{"compound": "second intermediate formed when OH⁻ cleaves the Si-Si bond of Si(SiH3)(OH)2-SiH3 (cluster model of silicon) in water", "system": "4 further explicit waters, etchant at 1 mol/L, associative path; at this point: with the bond broken and a new group on the center", "method": "ωB97M-V/SMD//B3LYP-D4", "intrinsic atomic orbital charge on the central Si [e]": 1.51, "intrinsic atomic orbital charge on the leaving Si [e]": -0.27}
{"compound": "thermal ALD of Ir on Ir(100) from IrCp(CO)2, then O2, then H2", "system": "doses: 10 Pa for 2 s then 100 Pa for 10 s then 100 Pa for 10 s, with 5 s purges", "method": "a mean-field microkinetic model on r2SCAN+rVV10//rev-vdW-DF2 (worse than guessing on published processes)", "remark": "this model missed its lab check; the precursor already loosens a ligand as it lands; the model has no sink for the precursor's carbon, so any that stays limits growth", "lowest temperature of the ALD window (scanned from 50 to 400 °C) [°C]": 75}
{"compound": "α-cristobalite SiO2(101) with 4.9 single silanols per nm²", "system": "reaction O-InMe2* + N2O → O-InMe(OMe)* + N2 (oxidant's insertion; following O-H* + InMe3 → O-InMe2* + CH4; the grafted In is bonded to one O and one OH of the surface), 1.63 nm² cell", "method": "transition-state theory on HSE06-D3(BJ)//r2SCAN+rVV10", "remark": "not checked against measurements", "log10 of the rate of crossing the barrier in s⁻¹ (from the gas at 1 Torr, per free site, 100 °C)": -24.7, "log10 of the rate of crossing the barrier in s⁻¹ (from the gas at 1 Torr, per free site, 200 °C)": -18.8, "log10 of the rate of crossing the barrier in s⁻¹ (from the gas at 1 Torr, per free site, 300 °C)": -15.0, "log10 of the rate of crossing the barrier in s⁻¹ (from the gas at 1 Torr, per free site, 400 °C)": -12.2, "log10 of the rate constant of crossing the barrier in s⁻¹ (from the adsorbed state, 100 °C)": -18.5, "log10 of the rate constant of crossing the barrier in s⁻¹ (from the adsorbed state, 200 °C)": -12.1}
{"compound": "w-AlN with 2.08% As on the anion sublattice", "system": "stress-free, Al48N47As cell, uniform polarization reversal through the layered hexagonal structure", "method": "r2SCAN+rVV10", "mean travel of the anions relative to the cations [Å]": 1.184, "effective charge of an anion over its travel [e]": -2.96}
{"compound": "4H-polytype SiC(0001) with every topmost Si atom bearing one OH", "system": "ordered monolayer of the silanetriol C6H7F9O3Si (O-H* + R-Si(OH)3 → O-Si(OH)2R* + H2O, R = 1H,1H,2H,2H-perfluorohexyl), 3.49 molecules per nm², 2 per cell", "method": "rev-vdW-DF2", "remark": "this kind of calculation missed its lab check; on the hexagonally stacked one of this polytype's two terraces; such tilts were far too large; the silanes aren't cross-linked", "mean tilt of the tails from the surface normal [degrees]": 26.5}
{"compound": "wurtzite CdS (P63mc) with Ga on 2.78% of the Cd sites (5.5×10²⁰ cm⁻³)", "system": "periodic array of neutral dopants, at the undoped r2SCAN+rVV10 lattice, no spin-orbit coupling", "method": "TASK on r2SCAN geometries", "remark": "not checked against measurements", "Fermi level above the conduction band edge [eV]": 0.781}
{"compound": "ZnEt2 adsorbed on GaN(10-10), with one NH2 on each top Ga and one H on each top N", "system": "coverage 1.01 per nm², intact", "method": "r2SCAN+rVV10", "net Bader charge on the adsorbate [e]": -0.14, "vacuum level shift on adsorption [eV]": 1.07}
{"compound": "Ir interstitial in a-GeO2", "system": "Fermi level at mid-gap", "method": "PBEsol on r2SCAN geometries", "remark": "not checked against measurements; a learned potential made the glass", "most stable charge state [e]": 1}
{"compound": "monoclinic hafnium(IV) oxide", "space_group": "P21/c", "system": "C–vacancy complex (C_O–v_O), on the O site with 3 Hf neighbours at a mean 2.08 Å and the O site with 3 Hf neighbours at a mean 2.08 Å, net spin 1 μB at charge +3 and 0 μB at charge +2, in a metastable form at charge +2", "method": "r2SCAN", "remark": "it has rearranged away from the named sites; one charge is never the lowest (negative U); such values missed their lab check", "relaxation energy (charge +3, from the geometry of charge +2) [eV]": 1.23, "Huang Rhys factor (charge +3, from the geometry of charge +2)": 41, "effective phonon energy (charge +3, along the +3/+2 configuration coordinate) [meV]": 25, "relaxation energy (charge +2, from the geometry of charge +3) [eV]": 1.04, "Huang Rhys factor (charge +2, from the geometry of charge +3)": 36, "effective phonon energy (charge +2, along the +3/+2 configuration coordinate) [meV]": 23}
{"compound": "a single Co adatom on Cu(111) under 3% of biaxial compression", "method": "RPBE", "remark": "the same calculation in r2SCAN+rVV10 missed its lab check on metal adatoms", "adsorption energy from the free atom (negative if bound) [eV]": -2.321}
{"compound": "ZnInGaO4 (IGZO)", "space_group": "R3m", "system": "Pt-for-Ga substitution, ordered model, charge -1, Pt relaxed off the site, no free-carrier scattering, 1e20 defects/cm³", "method": "HSE06 (partly with r2SCAN force constants) + T-matrix and Boltzmann transport", "remark": "the same calculation in r2SCAN missed its lab check on dopants that give free carriers; the defect's scattering is probably a little low; the real, disordered material conducts heat much less well", "mean phonon-defect scattering rate (0.5 THz) [ns⁻¹]": 0.044, "mean phonon-defect scattering rate (1 THz) [ns⁻¹]": 0.86, "mean phonon-defect scattering rate (1.5 THz) [ns⁻¹]": 6.2, "mean phonon-defect scattering rate (2 THz) [ns⁻¹]": 30, "mean phonon-defect scattering rate (3 THz) [ns⁻¹]": 74, "mean phonon-defect scattering rate (4 THz) [ns⁻¹]": 89}
{"compound": "surface reaction CCCHCHO(ads) + O(ads) → CCCHCO(ads) + OH(ads) on Rh(100)", "method": "harmonic transition-state theory on rev-vdW-DF2", "remark": "this method missed its lab check on barriers", "log10 of the forward rate constant in s⁻¹ (200 °C, per site at unit coverages)": -1.7, "log10 of the forward rate constant in s⁻¹ (300 °C, per site at unit coverages)": 0.8, "log10 of the forward rate constant in s⁻¹ (400 °C, per site at unit coverages)": 2.6, "log10 of the backward rate constant in s⁻¹ (300 °C, per site at unit coverages)": -0.1}